transition-state theory with Eckart tunneling on ωB97M-V//ωB97X-D3(BJ) (ωB97X-V for some structures) predicts that the gas-phase ligand exchange Ru(acac)2(CO)2 + BH3 → RuH(acac)(CO)2 + BH2OC(CH3)(CHC(CH3)(O)) (acac: acetylacetonate) (remark: not checked against measurements; overstated, as the saddle lies below the reactants) has a log10 of the reaction probability per collision (100 °C, high-pressure limit) of -2.6, a log10 of the reaction probability per collision (200 °C, high-pressure limit) of -3.0, a log10 of the reaction probability per collision (300 °C, high-pressure limit) of -3.3 and a log10 of the reaction probability per collision (400 °C, high-pressure limit) of -3.5.

DFT (r2SCAN) gives an O atom (bonded to 2 Ga and 1 Zn; 2.49 Å from the defect) at an O vacancy with one H 3.1 Å away (charge -1; as H on metal; the missing O was bonded to 2 Ga and 1 Zn; the metals nearest to the vacant site are In at 1.8 Å, Zn at 2.1 Å, Ga at 2.7 Å, In at 3.0 Å and Ga at 3.1 Å) in a-InGaZnO (In:Ga:Zn = 1:1:2) (remark: such values missed their lab check; a learned potential made the glass; it may ionize in a larger cell; metals trap two of the electrons, and in HSE06 such forms are almost never as stable as charge +1) a quadrupole coupling C_Q of ¹⁷O of 6.03 MHz and a field-gradient asymmetry η of 0.84.

LAK on r²SCAN geometries gives Mo-doped MgZnO2 (Pmc2₁) with 3.12% of the Mg sites replaced by Mo (6.6×10²⁰ cm⁻³) (ordered alloy, periodic array of neutral dopants, at the undoped r2SCAN lattice, site symmetry 1, no spin-orbit coupling) (remark: not checked against measurements; another form is close in energy, and other methods may prefer it) a share of the conduction band edge on Mo of 12 % and a spin splitting of the conduction band edge (minority minus majority) of -0.044 eV.

optB88-vdW//rev-vdW-DF2 predicts that the reaction SiH2I2* → SiH2I* + I* on Si-terminated PtSi(011) (axes b < a < c) precovered with 3.8 CH3 per nm² (1.58 nm² cell) (remark: not checked against measurements) has a reaction energy (each species adsorbed separately) of -1.52 eV.

rev-vdW-DF2 predicts that solid C2F6Te2 (SMILES FC(F)(F)[Te][Te]C(F)(F)F) (molecular crystal, space group P21/c, 4 formula units per primitive cell) has a mean Te-Te bond length of 2.705 Å, a mean Te-C bond length of 2.228 Å, a shortest intermolecular Te-Te contact of 3.75 Å, a shortest intermolecular F-F contact of 2.80 Å and a shortest intermolecular Te-F contact of 3.52 Å.

RPBE gives NbAl3 (I4/mmm) (D022 structure, under a constant hydrostatic tension of 2 GPa) a lattice constant a of 3.896 Å and a lattice constant c of 8.732 Å.

harmonic transition-state theory on r²SCAN+rVV10//rev-vdW-DF2 gives CH* → C* + H* on Si/Ti-terminated Ti5Si3(0001) (remark: the same calculation in rev-vdW-DF2 missed its lab check on barriers; run without spin, with rev-vdW-DF2's change with spin added; the program warned about an electronic state; an adsorbed atom has sunk below the surface) a log10 of the backward rate constant in s⁻¹ (300 °C, per site at unit coverages) of -22.3.

r²SCAN+rVV10 predicts that Pca2₁ HfO2 with 12.5% Y on cation sites, compensated by vacancies on 3.12% of O sites ((001) film at +2% biaxial strain, one quasi-random Hf28Y4O62 cell, lowest unconstrained path found for polarization reversal in 32 formula units) (remark: not checked against measurements) has a switching barrier of 36.1 meV per formula unit.

HSE06 ΔSCF on r²SCAN+rVV10 geometries predicts that an O atom (in C12H10Co2O6; bonded to C; one of 4 alike) of reacted dicobalt hexacarbonyl tert-butylacetylene (rearranged) on bare (-111) surface of monoclinic ZrO2 (coverage 0.75 per nm²) (remark: its lab check passed, but had no case like this; other products may be lower; less sure, as electrons probably drifted into a level that the hole pulls down) has a core-level O 1s binding energy (from the vacuum level of the adsorbate-free surface, calibrated to one measured line) of 539.12 eV and a core-level O 1s binding-energy shift (relative to the substrate's own line) of 3.95 eV.

DFT (PBEsol) gives the band of the Si-O stretch of O bonded to Al and Si (mixed with the Al-O stretch of O bonded to Al and Si; one mode per cell) at the reacting site after the step O-SiMe3* + AlMe3 → O-AlMe2* + SiMe4 (earlier: SiMe3(NMe2) binds at O-H and loses NMe2 as HNMe2) on α-cristobalite SiO2(101) with a single-silanol density of 4.9 nm⁻² (1.6 nm² cell) (remark: not checked against measurements; the product may have lower forms) an infrared intensity (per cell, field normal to the surface) of 170 km/mol.

RPBE//r²SCAN+rVV10 predicts that the reaction SiH2(NEt2)2 → SiH2(NEt2)* + NEt2* (dissociative adsorption) on bare β-Si3N4(0001) (1.50 nm² cell) (remark: not checked against measurements; that state lies past the path's highest saddle) has an adsorption energy before reaction (negative if bound) of -1.74 eV.

DFT (r2SCAN) gives an O atom (bonded to 3 Ga at 1.81 to 2.00 Å) in a-GaZnO (Ga:Zn = 5:1) (defect-free, quenched sample 6) (remark: such values missed their lab check; a learned potential made the glass) a quadrupole coupling C_Q of ¹⁷O of 5.05 MHz and a field-gradient asymmetry η of 0.58.